DFT results

Within DFT (PBEsol), ordered In0.4Ga0.6P0.4As0.6 (Imm2) (-4.5% uniaxial strain parallel to [001]) is found to have a unit-cell parameter a of 4.108 Å, a b of 4.130 Å, a c-axis lattice parameter of 27.55 Å, a ρ of 5.155 g cm⁻³, a mean distance to the closest neighbouring atom of 2.441 Å and a minimum distance from Ga to its nearest neighbors of 2.392 Å.

Within PET-OMat-S (machine-learned potential), GdPt2Sb2Y (R3m) (remark: without LO-TO splitting) is found to have a highest phonon wavenumber at q = 0 (without LO–TO splitting) of 181 1/cm.

Within r2SCAN meta-GGA, a 2D form of cadmium difluoride (+0.8% uniaxial strain along the shortest lattice vector) (remark: doubtful) is found to have a directional harmonic mean hole mass ⟨1/mh*⟩⁻¹ of 1.883 m0.

Within r2SCAN meta-GGA, NbMoN2 (R-3m) is found to have a density of electronic states g(E) within roughly 0.2 eV on either side of the Fermi level of 0.632 states/eV per atom and a Fermi-surface average of vF of 5.590 10⁵ m/s.

ordered Mg0.5Zn0.5Al2O4 (F-43m) was studied in rigid-ion Morse (force field), where its longitudinal sound velocity vl (polycrystalline) equals 8.945 km s⁻¹, its speed of sound (shear waves, polycrystal) equals 4.502 km s⁻¹ and its Debye characteristic temperature from elastic data equals 713.2 K.

AlB2-type YB2 (P6/mmm) (+2.4% biaxial strain in the (0001) plane) was studied in DFT (PBEsol) (remark: without LO-TO splitting), where its highest phonon wavenumber at q = 0 (without LO–TO splitting) equals 588 1/cm.

Within PET-OMat-S (machine-learned potential), Ge2N4Si (I-42d) (biaxial ε∥ = -3.6%, (001) plane) is found to have an average volume per atom of 10.6 Å³/atom.

Mg5O6Zn (Cmmm) (under an applied pressure of 8 GPa) was studied in DFT (PBEsol), where its electron effective mass m* equals 0.34 m0.

cubic SrTiO3 (Pm-3m) (+1% uniaxial strain along [111]) was studied in rigid-ion Morse (force field), where its strain energy equals 1.125 meV atom⁻¹ and its tension-positive uniaxial stress equals 2.982 GPa.

Within DFT (PBE), Al2BiLaO6 (P4/nbm) is found to have a computed energy gap of 2.88 eV.

Within DFT (PBEsol), Ag3Cu3Sn2 (Pmm2) (biaxial ε∥ = +1%, (001) plane) is found to have a unit-cell parameter a of 4.535 Å, a b of 5.859 Å, a c-axis lattice parameter of 4.887 Å, a ρ of 9.613 g cm⁻³, a mean distance to the closest neighbouring atom of 2.732 Å and a minimum distance from Ag to its nearest neighbors of 2.718 Å.

L10 PtZn (P4/mmm) (under an applied pressure of 3 GPa) was studied in DFT (PBE), where its computed energy gap equals 0.00 eV.